formula	space group	system	method	remark	result
TiIrRuAl6	P4mm	-	WC	-	density of states N(E) averaged over approximately EF ± 0.2 eV 0.506 states/eV per atom
Fr2NaAlF6	Fm-3m	-	RS-DDH+SOC	-	calculated min. direct gap 9.914 eV
intermetallic Mn₂FeCoAl₈	I4/mmm	-	LDA	doubtful: it includes the strain energy of another functional's geometry	E_mix (ref. MnFeAl₄ and MnCoAl₄, both P4/mmm) 5.806 meV per atom
LuTiAl6	P4/mmm	-	AM05	-	calculated band-gap energy 0.00 eV
Ba3CaFe2S9	P3m1	-	PBEsol	not the ground state	density of states N(E) averaged over approximately EF ± 0.4 eV 0.838 states/eV per atom; maximum site-projected spin moment 1.925 Bohr magnetons
1T-HfS2	P-3m1	at 3 GPa	HSE06+D3(BJ)	-	calculated min. direct gap 2.598 eV
HgMg₃SeTe₃	P3m1	-	LDA	doubtful: it includes the strain energy of another functional's geometry	ΔEf -0.72 eV atom⁻¹
Bi₂In₂SO₅	P1	-	PBEsol	-	conduction-band effective mass 0.45 m0
Mg₅Se₃Te₂	R3m	-	PBEsol	-	conduction-band effective mass 0.18 m0
SnTeS4	C2/m	-	LDA	-	ΔEf -0.27 eV atom⁻¹
ZrSi₅N₈	F4̄3m	-	r2SCAN	-	hole effective mass (harmonic mean over directions) 1.567 m0; maximum phonon frequency at Γ (simulation cell) 1081 1/cm; E_mix (ref. Si₃N₄ and Zr₃N₄, both Fd3̄m) 194.1 meV per atom
Mg2GeSiAs4	I-42m	-	r2SCAN	-	min. optical phonon freq. at Γ (imag. as negative) 77.97 1/cm
AgCuAl2O4	P-6m2	-	r2SCAN	without LO-TO splitting	highest Γ-point phonon frequency 835 1/cm
intermetallic CaAu₂In	P4/mmm	-	PET-OMAD-S (machine-learned potential)	-	elastic stiffness coefficient c44 26.02 GPa; Poisson's ratio (Hill) 0.361; longitudinal sound speed in the polycrystalline material 3.006 km/s; polycrystalline transverse sound velocity 1.401 km/s; Debye temperature ΘD from the average sound velocity 170.7 K
strontium lutetium silver fluoride Sr₂LuAgF₈	I4/mmm	-	r2SCAN	-	calculated band-gap energy 3.76 eV
intermetallic Ta₂WRu₂	I4mm	-	PET-OMat-S (machine-learned potential)	without LO-TO splitting	highest Γ-point phonon frequency 191 1/cm
cesium lanthanum bismuth telluride Cs₂LaBiTe₄	P2/m	-	PBEsol	-	atomic volume 40.8 Å³ per atom
Cs₂HgGeSe₄	I4̄	-	PBEsol	without LO-TO splitting	highest Γ-point phonon frequency 261 1/cm
ε1-Cu3Ge	Pmmn	-0.5% uniaxial strain along [001]	PBEsol	-	min. optical phonon freq. at Γ (imag. as negative) 106.8 1/cm
intermetallic TiNiAl₄	Amm2	-	rMS-RPBEl	-	atomic volume 14.7 Å³ per atom
intermetallic Sc₃Cu₂Sn₃	P6̄2m	-	PET-OMat-S (machine-learned potential)	-	min. optical phonon freq. at Γ (imag. as negative) 77.42 1/cm
hexagonal Sb₂Te	-	under biaxial strain of +2% in the (0001) plane	rVV10	-	atomic volume 34.2 Å³ per atom
rubidium cesium scandium selenide RbCsSc₂Se₄	P6̄m2	-	PET-MAD-S 1.6 (machine-learned potential)	without LO-TO splitting	highest Γ-point phonon frequency 295 1/cm
Hg2Zn3S3Se2	R3m	-	PBEsol	-	modulus of rigidity (Hill average) 22.30 GPa; Young's modulus (Voigt–Reuss–Hill average) 59.80 GPa; elastic stiffness coefficient c11 87.33 GPa; elastic stiffness coefficient c12 46.20 GPa; elastic stiffness coefficient c13 44.80 GPa; elastic stiffness coefficient c33 122.7 GPa
intermetallic Ti₅TaAu₂	P4̄m2	-	LDA	-	density of states N(E) averaged over approximately EF ± 0.2 eV 0.763 states/eV per atom
magnesium silver gallium telluride Mg₂AgGaTe₄	I4̄2m	uniaxial [001] strain of +4.5%	HSE06	-	calculated min. direct gap 2.060 eV; elastic strain energy 5.638 meV per atom; uniaxial normal stress (compression negative) 1.319 GPa
strontium calcium oxide SrCaO₂	P4/mmm	-	WC	doubtful: it includes the strain energy of another functional's geometry	ΔE relative to R3̄m 24.14 meV per atom
intermetallic TaPd₂	I4/mmm	-	TM	-	ΔEf -0.41 eV atom⁻¹
RbLiZn3O4	Cm	-	PBEsol	-	bulk modulus K 90 GPa
scandium indium gallium nitride ScInGaN₃	P3m1	uniaxial [0001] strain of +0.75%	r2SCAN	-	lattice parameter along the a axis 3.173 Å; lattice parameter c 7.736 Å; density ρ 6.684 g cm⁻³; mean nearest-neighbor separation 2.218 Å; shortest In nearest-neighbour distance 2.299 Å; maximum first-shell In–neighbour separation r_max 2.317 Å
stannite Cu2CdSiTe4	I-42m	-	B3LYP+SOC	-	calculated band-gap energy 1.14 eV
NaScS₂O₈	P3̄m1	-	TASK	doubtful	hole effective mass (harmonic mean over directions) 4.321 m0